Calculated properties

We ran transition-state theory on rev-vdW-DF2//r2SCAN+rVV10 (no better than guessing on published processes) on the initial uptake of tricarbonyl(trimethylenemethane)ruthenium after the inhibitor (dimethylamino)trimethylsilane (100 Pa; a layer with a one-molecule gap in each cell wherever it stays) on bare Ru(0001) versus β-Si3N4(0001) with 6.0 OH and 6.0 NH per nm² (precursor at 10 Pa) (remark: this method missed its lab check on sticking probabilities; first steps on ideal surfaces, not a film's selectivity; the limits are for a further step that takes 1 s or no time; the slab has a lower form; this approach missed its lab check on selectivity; uptake on Ru(0001) may be too high; uptake on hydroxylated Si3N4 is rough) and found that its lower limit of log10 of the uptake rate on Ru(0001) over that on hydroxylated Si3N4 (250 °C) is 12.7, its lower limit of log10 of the uptake rate on Ru(0001) over that on hydroxylated Si3N4 (350 °C) is 11.5, its upper limit of log10 of the uptake rate on Ru(0001) over that on hydroxylated Si3N4 (250 °C) is 15.2 and its upper limit of log10 of the uptake rate on Ru(0001) over that on hydroxylated Si3N4 (350 °C) is 13.5.